{"compound": "gas-phase dissociative electron attachment e⁻ + InH2(NMe2) → InH(NMe2) + H⁻", "method": "CCSD(T)//ωB97X-D3(BJ)", "remark": "not checked against measurements", "thermochemical threshold energy at 0 K [eV]": 2.35}
{"compound": "AlF on Mo(321)", "system": "1.11 nm² cell", "method": "rev-vdW-DF2", "work function (12.6 per nm²) [eV]": 4.83, "mean Bader charge per adsorbate (12.6 per nm²) [e]": 0.35, "work function (14.4 per nm²) [eV]": 4.99, "mean Bader charge per adsorbate (14.4 per nm²) [e]": 0.40, "work function (16.2 per nm²) [eV]": 5.03, "mean Bader charge per adsorbate (16.2 per nm²) [e]": 0.47}